Calculated properties

Q: What does r²SCAN on HSE06 geometries give for Os on Hf's site in monoclinic HfO2 (space group P21/c) (charge -3, spin 1/2, about C1 symmetry, nucleus: Hf with 7 O at 2.05 to 2.21 Å, 3.52 Å from the atom with the most spin, mean of 2 alike) (remark: this charge is never the stable one)?
A: The spin-up minus spin-down electron count in the atom's Voronoi cell is 0.004 electrons.